Computed values

- orthorhombic AgSrBa$_{2}$ in No. 62, (010) facet, 16.6 Å thin film: DFT-PBEsol calculated band gap 0.00 eV